Mo(110), with half a layer of O in threefold hollows (2×1), surface Mo atom (bonded to O and 10 Mo, and to O of the adsorbate; 1.1 Å below the adsorbate-free surface's top heavy atom) beside intact adsorbed acetylacetone (enol), coverage 0.89 per nm²; r2SCAN on r2SCAN+rVV10 geometries (remark: at best metastable, as a reacted form is lower); initial-state Bader charge of Mo (no core hole) 0.58 e; q_Bader(Mo) with the core hole (hole charge included) 0.14 e